First-principles data

compound  symmetry  system  functional  formation energy of a 5 nm particle, from slabs that a learned potential relaxed and DFT didn't [eV per atom]
rosiaite (PbSb2O6)  -  -  r²SCAN, with faces that a learned potential relaxed and DFT didn't  -1.442
C38-type MnAlGe  -  -  r²SCAN, with faces that a learned potential relaxed and DFT didn't  -0.019
CaNdNi2  R3m  -  r²SCAN, with faces that a learned potential relaxed and DFT didn't  -0.015
monoclinic CaMgF4  C2/c  -  r²SCAN, with faces that a learned potential relaxed and DFT didn't  -3.939
EuRu2As2  I4/mmm  face: (0 0 1)  r²SCAN, with faces that a learned potential relaxed and DFT didn't  -0.573
PbPtS2  P4bm  -  PBEsol, with faces that a learned potential relaxed and DFT didn't  -0.299